Calculated properties

We ran r²SCAN+rVV10 on rhombohedral GaRu₄Ge₃ [R3] and found that its crystallographic density Dx is 10.23 g/cm³, its energy relative to the most stable decomposition products is 8 meV atom⁻¹, its E_coh per atom is 5.55 eV/atom and its N(EF) is 0.37 per eV per atom.
We ran r²SCAN+rVV10 on rhombohedral Sn₂AsTe [R3̄m] and found that its crystallographic density Dx is 6.74 g/cm³, its energy relative to the most stable decomposition products is 36 meV atom⁻¹, its E_coh per atom is 3.28 eV/atom and its N(EF) is 0.54 per eV per atom.
When trigonal AlGaAg₂O₄ [P3̄m1] is calculated with DFT-r2SCAN, the crystallographic density Dx is 6.79 g/cm³, the energy relative to the most stable decomposition products is 9 meV atom⁻¹ and the E_coh per atom is 4.72 eV/atom.
We ran DFT-r2SCAN on NaAu2Tl [Cmcm] and found that its crystallographic density Dx is 11.14 g/cm³, its energy relative to the most stable decomposition products is 124 meV atom⁻¹, its E_coh per atom is 2.67 eV/atom and its N(EF) is 0.31 per eV per atom.